Calculated properties

compound	space group	case	method	remark	result
BaOTeZn	P6_3mc	compare: mixture	RPBE against the same mixture relaxed again	-	E_RPBE(compound) − E_RPBE(competing-phase mixture) -31 meV per atom
MnNi7	Fm-3m	-	r2SCAN meta-GGA	-	ρ_calc 8.92 g/cm³; ΔE vs. competing phases 17 meV per atom; E_coh per atom 4.56 eV atom⁻¹; DOS(EF) 0.92 per eV per atom
AlCNSi	Pmc2_1	-	derived from first-order quasi-harmonic phonons in HSE06 (with r2SCAN's k-mesh correction)	-	thermoelastic relaxation strength ΔTE (HSE06, T = 300 K) 2.31 parts per thousand
Co12P7Zr2	P-6	-	r2SCAN meta-GGA	-	maximum atomic magnetic moment μ_max 1.26 μ_B; magnetic polarization J 0.36 T; absolute spin polarisation at the Fermi level 31 %; energy change from FM to the most stable non-FM ordering 29 meV per magnetic atom
CdGa4Sb4Se	R3m	-	rev-vdW-DF2	-	formation energy per atom -0.22 eV atom⁻¹
Cu7Ge3	C2/m	-	r2SCAN meta-GGA	-	a* − b* -5.6
AlFe5Mn2	I4/mmm	-	time-dependent r2SCAN	-	TDDFT principal electron energy-loss peak position 22.3 eV
Fe8SnZr3	R3m	-	r2SCAN meta-GGA	-	maximum atomic magnetic moment μ_max 2.59 μ_B; magnetic polarization J 1.05 T; absolute spin polarisation at the Fermi level 21 %; energy change from FM to the most stable non-FM ordering 34 meV per magnetic atom
CInSc2 MAX phase	-	-	r2SCAN meta-GGA	-	incompressibility 90 GPa
Al2SiS	I-42d	-	r2SCAN meta-GGA	-	volume 21.6 Å³/atom
Mg2Sc3CrS8	R-3m	temperature: 300	DFT (PBEsol)	-	four-phonon scattering fraction for heat-carrying phonons at 300 K (BTE, PBEsol) 8.8 %; mean free path at which the normalised cumulative κph reaches 0.5 at 300 K in PBEsol BTE calculations 99.3 nm
Heusler FeRu2Si	-	transition: Curie	r2SCAN linear response, Monte Carlo	-	Curie point from linear-response theory 645 K
ordered Hg0.8Zn0.2Se (11-23)	R3m	-	r2SCAN+rVV10	-	surface energy γ 0.35 J/m2
In3La2Sn3 (112)	Pmmm	-	r2SCAN meta-GGA	-	E_vac − EF 3.72 eV
LiMgPdSn	F-43m	-	r2SCAN+rVV10	-	total magnetic moment per atom 0.00 μB/atom
LaN3O3SrTa2	R32	-	HSE06 hybrid DFT	-	total magnetic moment per atom 0.00 μB/atom
AgAsIn2Te2	Cc	-	r2SCAN+rVV10	-	ρ_calc 5.84 g/cm³; ΔE vs. competing phases 32 meV per atom; E_coh per atom 3.06 eV atom⁻¹
Mg3SnY4	Im-3m	-	r2SCAN meta-GGA	-	incompressibility 52 GPa
Cu3POSe3	Cm	-	HSE06 hybrid DFT	-	theoretical bandgap energy 1.39 eV
Ba2CaO15Sr2Ti5 (100)	Amm2	-	r2SCAN meta-GGA	-	surface energy γ 1.07 J/m2
RhV8	I4/mmm	-	r2SCAN meta-GGA	the magnetic order is undecided	total magnetic moment per atom 0.00 μB/atom
HP3-silicon disulfide (110)	-	-	r2SCAN meta-GGA	-	ionisation energy 7.03 eV
Ag2CdZn3Ga2S8	P1	(01-1) surface	r2SCAN+rVV10	-	surface energy γ 0.50 J/m2
Na2Si2O5 (sodium disilicate)	Pbcn	temperature: 300	Boltzmann equation in r2SCAN	-	directionally averaged lattice thermal conductivity κL at 300 K from the r2SCAN phonon BTE 2.71 W/m-K; κ_lat along the lowest-conductivity axis (T = 300 K, r²SCAN) 2.52 W/m-K; r2SCAN anisotropy ratio (max/min) of the lattice thermal conductivity κL at 300 K 1.19; mode-averaged phonon linewidth normalized by frequency at 300 K with the r2SCAN meta-GGA 4.3 %; coherence fraction κC/(κP + κC) at 300 K from r2SCAN BTE calculations 24.10 %
Ni7Sn8 (10-1)	P2/m	no spin	r2SCAN meta-GGA	-	surface energy γ 1.01 J/m2
ZrPtSn	F-43m	temperature: 300, mass of: Pt, mass: 105.0	Boltzmann equation in r2SCAN, with Pt's mass set to 105	-	relative coherence contribution to the lattice thermal conductivity at 300 K (BTE, r2SCAN, one element's mass changed) 0.38 %; relative weight of four-phonon processes in the scattering of heat-conducting phonons at 300 K after changing the mass of one atomic species (r2SCAN Boltzmann transport) 4.8 %; κ-weighted median phonon MFP at 300 K with mass substitution on one element (Boltzmann transport, r2SCAN meta-GGA) 64.9 nm; κph,a (300 K, r2SCAN BTE, modified mass for one atomic species) 18.25 W/m-K; b-axis lattice thermal conductivity at 300 K (BTE, r2SCAN) with the atomic mass of one element changed 18.25 W/m-K; c-axis lattice thermal conductivity at 300 K from the Boltzmann transport equation in r2SCAN with the atomic mass of one element altered 18.25 W/m-K
CPu6Tl2	Fm-3m	-	r2SCAN meta-GGA	-	total magnetic moment per atom 3.81 μB/atom
Fe5Ge2	C2/m	-	DFT (PBEsol)	-	average phonon-limited current spin polarization 83 %; max. current spin polarization P_max over all directions (e–ph scattering only) 88 %; unsigned mean current spin polarisation with phonon scattering alone 83 %; phonon contribution to the resistivity at T = 300 K along the best-conducting axis 26.78 uOhm cm
Ag2GeMgTe4	I-4	-	r2SCAN meta-GGA	-	incompressibility 42 GPa
NbSi2Zr2	P4/mbm	-	r2SCAN meta-GGA	-	ρ_calc 6.20 g/cm³; ΔE vs. competing phases -12 meV per atom; E_coh per atom 6.34 eV atom⁻¹; DOS(EF) 0.36 per eV per atom
CuNiSi2Y	I-4m2	-	r2SCAN meta-GGA	-	ρ_calc 5.85 g/cm³; ΔE vs. competing phases 5 meV per atom; DOS(EF) 0.36 per eV per atom
Mg3MoO6	R3	-	HSE06 hybrid DFT	-	theoretical bandgap energy 3.85 eV